At the HSE06 level, a (110)-oriented surface of MgHfCuZn (F-43m, cubic) (6.7 Å slab) (remark: doubtful: it includes the strain energy of another functional's geometry) shows a surface energy σ of 1.59 J m⁻².
At the PBEsol level, a neutral Te-site vacancy in a sheet of TeSe₂ (calculated in a cell of 36 atoms) (remark: doubtful) shows a vacuum work function of 5.62 eV.
At the LDA level, an ultrathin sheet of Sn₂SSe (Pmc2₁, orthorhombic) (number of layers: 3) (remark: doubtful) shows an electron affinity χ of 3.99 eV.
According to PET-OMAD-S (machine-learned potential), Ta₃NbP₄ (Cm, monoclinic) has a volume per atom of 15.0 Å3/atom.